First-principles data

r2SCAN predicts that Gd₂Pd₂In (P4/mbm) has a volume of 22.4 Å³/atom.
r2SCAN predicts that Sc₄Ru₂Zn (R3̄m) has a volume of 18.8 Å³/atom.
r2SCAN predicts that SrCaZnSi₃ (Fmmm) has a volume of 21.9 Å³/atom.
r2SCAN gives NbW₆Mo₅ (Immm) a volume of 15.9 Å³/atom.
r²SCAN+rVV10 predicts that CsHg5Br11 (C2/m) has a volume of 32.2 Å³/atom.
r2SCAN gives La₂MgIn₅ (I4/mmm) a volume of 26.9 Å³/atom.
r2SCAN predicts that TiIr4Al3 (I4/mmm) has a volume of 13.9 Å³/atom.
r²SCAN+U predicts that CaPu₂F₁₁ (Ibam) has a volume of 16.6 Å³/atom.